O2 molecule at an interstitial site in amorphous InGaZnO with an In:Ga:Zn ratio of 1:4:1, charge 0, as a triplet O2 molecule, with O bonded to Zn at 2.37 Å, and O bonded to Zn at 2.50 Å | DFT-r2SCAN (remark: a learned potential made the glass) | bond length d(O-O) 1.213 Å | highest defect-mode frequency in the harmonic, fixed-host approximation 1515 cm-1 | average partial charge of that oxygen from Bader analysis -0.07 e
amorphous In-Ga-Zn-O (In:Ga:Zn = 1:1:4), O vacancy (charge +1; the missing O was bonded to 1 In, 1 Ga and 1 Zn; nearest metals Ga at 1.7 Å, In at 2.1 Å, Zn at 2.4 Å, In at 3.5 Å and In at 3.5 Å) | HSE06 on r²SCAN geometries (remark: not checked against measurements; a learned potential made the glass; it may ionize in a larger cell; this form is never the stable one in HSE06) | RMS field spread σ_B of the whole In, Ga and H EPR hyperfine pattern about its center of gravity 96.2 mT | standard deviation σ of the entire In, Ga and H hyperfine pattern in ESR after removing the nucleus with the largest contribution 67.2 mT | spin participation ratio (as a fraction of a cell of about 160 atoms) 0.046